DFT results

Au1 Bi2 Y1 [P4/mmm], neutral Y vacancy, periodic cell with 32 atoms / HSE06 hybrid DFT / density of electronic states g(E) within roughly 0.4 eV on either side of the Fermi level: 0.427 states/eV per atom
SrLaRh5As2 [P4/mmm] / DFT (PBEsol) / density of electronic states g(E) within roughly 0.4 eV on either side of the Fermi level: 0.514 states/eV per atom
Al2 C3 N3 Ti8 [P-3m1] / DFT (PBEsol) / density of electronic states g(E) within roughly 0.4 eV on either side of the Fermi level: 0.319 states/eV per atom / shear modulus (VRH average): 150.1 GPa / VRH Young's modulus: 358.4 GPa / elastic stiffness coefficient c11: 405.8 GPa / elastic stiffness coefficient c12: 90.52 GPa / elastic stiffness coefficient c13: 103.8 GPa
C4 Hf3 Nb1 [Cmmm], neutral C vacancy (next to 5 Hf and 1 Nb), periodic cell with 32 atoms / HSE06 hybrid DFT / density of electronic states g(E) within roughly 0.4 eV on either side of the Fermi level: 0.178 states/eV per atom
Sr2PdNiAs4 [Pm], Cd substituting for Pd, 1 in 4 / MS-PBEl (remark: doubtful: the average over energy may be far from the value at the Fermi level itself, and can even change the other way) / density of electronic states g(E) within roughly 0.4 eV on either side of the Fermi level: 0.398 states/eV per atom
Ga1 Ni1 Ru2 Sc4 [R-3m], Y at the Sc position (next to 3 Ga, 1 Ni, 4 Ru and 6 Sc), 1 in every 16 substituted / SOGGA11 / density of electronic states g(E) within roughly 0.4 eV on either side of the Fermi level: 0.552 states/eV per atom
Cr4 Te8 V1 [P-3m1], Sb at the Te position (4-fold site), 1 in every 16 substituted / TM / density of electronic states g(E) within roughly 0.4 eV on either side of the Fermi level: 0.470 states/eV per atom / spin polarization around the Fermi energy: 54.16 % / net spin magnetisation per cell: 25.02 Bohr magnetons / maximum local spin moment: 2.984 Bohr magnetons
In2 Rh1 S4 [Imma] / r²SCAN+SOC / density of electronic states g(E) within roughly 0.4 eV on either side of the Fermi level: 0.253 states/eV per atom
alpha-FeSi2, Al at the Si position, 1 in every 36 substituted / r2SCAN meta-GGA / density of electronic states g(E) within roughly 0.4 eV on either side of the Fermi level: 0.347 states/eV per atom
C4 Hf2 Ti1 W1 [R3m], neutral C vacancy (next to 3 Hf and 3 Ti), periodic cell with 32 atoms / HSE03 / density of electronic states g(E) within roughly 0.4 eV on either side of the Fermi level: 0.219 states/eV per atom
Ge11 Sn3 [R3m], In at the Sn position (site 2 of 3), 1 in every 9 substituted / DFT (PBEsol) / density of electronic states g(E) within roughly 0.4 eV on either side of the Fermi level: 0.111 states/eV per atom
As2 Si1 Ti3 Zr3 [P31m] / HSE06 hybrid DFT / density of electronic states g(E) within roughly 0.4 eV on either side of the Fermi level: 0.344 states/eV per atom
Pd2 Sc3 [R-3], neutral Sc vacancy (5-fold site), periodic cell with 30 atoms / HSE06 hybrid DFT / density of electronic states g(E) within roughly 0.4 eV on either side of the Fermi level: 0.745 states/eV per atom
Al1 Ba1 Ca1 O6 Ru1 [F-43m] / DFT (PBEsol) (remark: not the ground state) / density of electronic states g(E) within roughly 0.4 eV on either side of the Fermi level: 0.303 states/eV per atom / spin polarization around the Fermi energy: 8.21 % / shear modulus (VRH average): 101.2 GPa / VRH Young's modulus: 254.8 GPa / maximum zone-centre vibrational frequency of the computational cell: 783.6 1/cm / maximum local spin moment: 1.366 Bohr magnetons
ordered Sn0.3125Ge0.375Si0.3125 [P3m1], neutral Sn vacancy (next to 3 Ge and 1 Si), periodic cell with 64 atoms / HISS / density of electronic states g(E) within roughly 0.4 eV on either side of the Fermi level: 0.098 states/eV per atom
Ca2 Ga1 La1 N1 [Cmmm] / r2SCAN meta-GGA / density of electronic states g(E) within roughly 0.4 eV on either side of the Fermi level: 0.763 states/eV per atom